1. P42/ncm AuBr(001)/P42/mnm GeO2(100): r²SCAN+rVV10 with HSE06 band edges barrier height for holes going from AuBr to GeO2 3.46 eV, barrier height for electrons going from GeO2 to AuBr 2.21 eV
2. F-43m AlP(100)/P-4m2 InGaAs2(001) [zincblende (100)]: r²SCAN+rVV10 with HSE06 band edges barrier height for holes going from AlP to InGaAs2 -0.66 eV, barrier height for electrons going from InGaAs2 to AlP 1.04 eV
3. Fm-3m SrTe(100) on P-3m1 SrMg2N2(0001): r²SCAN+rVV10 with HSE06 band edges barrier height for holes going from SrTe to SrMg2N2 -0.48 eV, barrier height for electrons going from SrMg2N2 to SrTe -1.23 eV
4. F-43m TiPtSn(110) on Pm-3m LaAlO3(110): r²SCAN+rVV10 with HSE06 band edges barrier height for holes going from TiPtSn to LaAlO3 3.58 eV, barrier height for electrons going from LaAlO3 to TiPtSn -0.09 eV
5. P-43m Cu3TaSe4(110) on P63/mmc WS2(0001): r²SCAN+rVV10 with HSE06 band edges barrier height for holes going from Cu3TaSe4 to WS2 0.54 eV, barrier height for electrons going from WS2 to Cu3TaSe4 1.43 eV
6. Pnma ThSe2(100) on P-4m2 InGaSb2(001) [zincblende (100)]: r²SCAN+rVV10 with HSE06 band edges barrier height for holes going from ThSe2 to InGaSb2 -1.42 eV, barrier height for electrons going from InGaSb2 to ThSe2 -0.48 eV
7. C2/m GaTe(20-1)/R-3m Sr2NI(10-14): r²SCAN+rVV10 with HSE06 band edges barrier height for holes going from GaTe to Sr2NI -0.58 eV, barrier height for electrons going from Sr2NI to GaTe -1.73 eV
8. R-3m KLuS2(10-14)/I4/mmm KrF2(112): r²SCAN+rVV10 with HSE06 band edges barrier height for holes going from KLuS2 to KrF2 2.37 eV, barrier height for electrons going from KrF2 to KLuS2 1.01 eV
9. P3121 Se(10-10)/P-3m1 La2O3(0001): r²SCAN+rVV10 with HSE06 band edges barrier height for holes going from Se to La2O3 0.97 eV, barrier height for electrons going from La2O3 to Se -2.73 eV
10. Pnma SnS(100)/R-3m Tl2O(0001): r²SCAN+rVV10 with HSE06 band edges barrier height for holes going from SnS to Tl2O 0.34 eV, barrier height for electrons going from Tl2O to SnS 0.61 eV
11. P212121 BaSiO3(001) on Fm-3m NaF(100): r²SCAN+rVV10 with HSE06 band edges barrier height for holes going from BaSiO3 to NaF 2.07 eV, barrier height for electrons going from NaF to BaSiO3 -0.31 eV
12. F-43m InAs(110) on P-4m2 InGaAs2(100) [zincblende (110)], fit 3: r²SCAN+rVV10 with HSE06 band edges (remark: this method missed its lab check) barrier height for holes going from InAs to InGaAs2 -0.06 eV, barrier height for electrons going from InGaAs2 to InAs -0.33 eV
13. Pm-3m SrZrO3(100)/Fm-3m CoO(100): r²SCAN+rVV10 with HSE06 band edges barrier height for holes going from SrZrO3 to CoO -1.51 eV, barrier height for electrons going from CoO to SrZrO3 -0.27 eV
14. F-43m AlSb(100)/F-43m CdSe(100), lattice match 3: r²SCAN+rVV10 with dielectric-dependent hybrid r²SCAN band edges barrier height for holes going from AlSb to CdSe 1.02 eV
15. C2/c SrGeO3(10-1)/P42/mnm MgH2(110): r²SCAN+rVV10 with HSE06 band edges barrier height for holes going from SrGeO3 to MgH2 -2.03 eV, barrier height for electrons going from MgH2 to SrGeO3 -1.65 eV
16. F-43m ZnTe(110)/I-42d ZnSnSb2(110): r²SCAN+rVV10 (remark: not checked against measurements) barrier height for holes going from ZnTe to ZnSnSb2 -0.68 eV, barrier height for electrons going from ZnSnSb2 to ZnTe 0.85 eV